Computed values

At the RPBE level, the (010) surface of Ag2HgSnTeS3 (Cm) (remark: relaxed again to a volume 11% larger than its try's) shows an adsorption energy of atomic hydrogen at the GGA-RPBE level of 0.20 eV.
At the r2SCAN0 level, K8Na7RuC16 (Pm) shows a highest magnetic moment on any atom of 1.82 μ_B, a magnetic polarization J of 0.00 T and a magnetic energy difference ΔE = E_other − EFM (lowest-energy other order) of -1 meV per magnetic atom.
At the r²SCAN level, Hf2BN (Cmcm) shows a B0 of 231 GPa.
According to r2SCAN+D4, Ta2VO3(AsO4)3 (P-1) has a formation energy from the elements of -2.13 eV atom⁻¹.
At the r²SCAN level, Co4Ge3As (Pm) (NSP calculation) shows a volume per atom of 12.9 Å^3/atom.
According to r²SCAN, the (010) Cu11Sb3 surface (Amm2) has a surface energy of 0.78 J/m².
At the r²SCAN level, the (100) surface of Li4Hg2Al2SiS9 (C2) shows a surface energy of 0.47 J/m².
At the r²SCAN level, the (10-10) Mg3Si2Te6 surface (P-31c) shows a surface energy of 0.33 J/m².
At the r2SCAN+rVV10 level, NaAg3Ge4Si3S12 (R3c) shows a formation energy ΔEcp relative to the most competing phases of 17 meV per atom.
According to r²SCAN, the (001) Tl4Sr3O5 surface (P21/m) has a valence band maximum below the vacuum level of 5.03 eV.
According to r2SCAN+rVV10, Bi2BeTaVO9 (Cm) has a volume per atom of 11.6 Å^3/atom.
At the r2SCAN+rVV10 level, Sr2HfSe4 (Pbca) shows a shear modulus G of 19 GPa and a Young's modulus E of 50 GPa.
At the r2SCAN+rVV10 level, ZnSi7AsP (R3m) shows a net spin moment of 0.00 μB/atom.
At the r²SCAN level, Na3Sc8Zr3S16 (R3m) shows a B0 of 65 GPa.
At the r2SCAN+rVV10 level, the (131) La3SiTe2 surface (C2/c) shows an E_vac − EF of 3.07 eV.
At the r²SCAN level, Ni4Sn3 (Pm) shows a volume per atom of 15.5 Å^3/atom.
According to r2SCAN+rVV10, the (10-10) surface of Na4Sn3GeP4 (P3m1) (remark: may be polar) has a surface energy of 0.74 J/m².
At the r²SCAN level, Ti4Bi3O2 (P4/mmm) shows a volume per atom of 22.0 Å^3/atom.
At the r²SCAN level, NbGeB (Cmcm) shows a D_calc of 7.77 g/cc, a cohesive energy of 5.94 eV atom⁻¹ and an electronic DOS g(EF) of 0.155 per eV per atom.
At the HSE level, MgCd2BeS4 (Pc) shows a computed band-gap energy of 3.41 eV.
According to HSE, Cs2GeSe3 (C2/m) has a computed band-gap energy of 2.69 eV.
At the r2SCAN+D4 level, LaBr2 (lanthanum(II) bromide) (P-3m1) shows a shear modulus G of 7 GPa and a Young's modulus E of 19 GPa.
At the r²SCAN level, KBaVO3(SeO3) (Pbcm) shows a volume per atom of 17.5 Å^3/atom.
According to r²SCAN, NiPd3Ge3As (Pm) has a shear modulus G of 49 GPa and a Young's modulus E of 132 GPa.
At the r2SCAN+U level, WTeO6 (R-3) shows a net spin moment of 0.00 μB/atom.
At the r2SCAN+rVV10 level, InSnI3 (R-3) shows a formation energy from the elements of -0.47 eV atom⁻¹.
At the r²SCAN level, the (111) double perovskite barium magnesium tungstate surface (Fm-3m) shows a surface energy of 1.24 J/m².
According to r²SCAN, Ni3In2Ge (P6/mmm) (remark: the magnetic order is undecided) has a highest magnetic moment on any atom of 0.17 μ_B, a magnetic polarization J of 0.06 T, an abs((N_↑ − N_↓)/(N_↑ + N_↓)) at EF of 15 % and a magnetic energy difference ΔE = E_other − EFM (lowest-energy other order) of 2 meV per magnetic atom.
According to r2SCAN+rVV10, Pt17Te31 (P3m1) has a net spin moment of 0.00 μB/atom.
According to r2SCAN+rVV10, AcSe2 (P21/c) has a net spin moment of 0.00 μB/atom.
According to r²SCAN, Pb3Zr6N4 (P-6m2) (NSP calculation) has a formation energy from the elements of -1.24 eV atom⁻¹.
At the r²SCAN level, PdRhTe2 (P-3m1) shows a volume per atom of 21.0 Å^3/atom.